Compound  System  Functional  Remark  ΔE of ligand uptake [eV]
fluorinated α-Al2O3 (0001) surface with an F coverage of 15.3 nm⁻²  reaction Al(OCH3)2* + F* + Si(CH3)3(OCH3)(g) → Al(OCH3)3* + SiF(CH3)3(g) at a top Al atom (originally bonded to 3 O and 3 F), in-plane supercell area: 1.37 nm2  HSE06-D3(BJ)//r²SCAN+rVV10  not checked against measurements; a state may be metastable  -0.10
α-AlF3(01-12), 5c site  reaction AlH2* + F* + SiH4(g) → AlH3* + SiH3F(g) at a top Al atom (originally bonded to 5 F), in-plane supercell area: 1.92 nm2  r²SCAN+rVV10  not checked against measurements  1.23